First-principles data

At the r²SCAN level, intermetallic BaLa4Au5 [#123] shows a mean net atomic charge of Ba from Bader analysis of 1.19 e, a mean net atomic charge of La from Bader analysis of 1.51 e and a mean net atomic charge of Au from Bader analysis of -1.45 e.
According to r²SCAN, intermetallic CoIn2 [#2] has a mean net atomic charge of Co from Bader analysis of -0.34 e and a mean net atomic charge of In from Bader analysis of 0.17 e.
At the r2SCAN+rVV10 level, RbMgSbS3 [#11] shows a mean net atomic charge of Rb from Bader analysis of 0.83 e, a mean net atomic charge of Mg from Bader analysis of 1.66 e, a mean net atomic charge of Sb from Bader analysis of 1.27 e and a mean net atomic charge of S from Bader analysis of -1.25 e.
At the r²SCAN level, RbH3P2O6 [#2] shows a mean net atomic charge of Rb from Bader analysis of 0.92 e, a mean net atomic charge of H from Bader analysis of 0.67 e, a mean net atomic charge of P from Bader analysis of 3.04 e and a mean net atomic charge of O from Bader analysis of -1.50 e.
According to r²SCAN, La2Ni7 [P63/mmc] has a mean net atomic charge of La from Bader analysis of 1.29 e and a mean net atomic charge of Ni from Bader analysis of -0.37 e.
At the r²SCAN level, Ce2Sc2Si2C [#139] shows a mean net atomic charge of Ce from Bader analysis of 1.47 e, a mean net atomic charge of Sc from Bader analysis of 1.61 e, a mean net atomic charge of Si from Bader analysis of -2.03 e and a mean net atomic charge of C from Bader analysis of -2.10 e.
According to r²SCAN, T-50 boron has a mean net atomic charge of B from Bader analysis of 0.00 e.
At the r2SCAN+rVV10 level, Sr4GaSb4 [P42/nmc] shows a mean net atomic charge of Sr from Bader analysis of 1.41 e, a mean net atomic charge of Ga from Bader analysis of 0.07 e and a mean net atomic charge of Sb from Bader analysis of -1.43 e.